r2SCAN gives the Sc-Co-Ir compound Sc4CoIr in C2/c a density of states at the Fermi level with spin-orbit coupling of 0.63 per eV per atom and an E_coh with spin-orbit coupling of 4.99 eV/atom.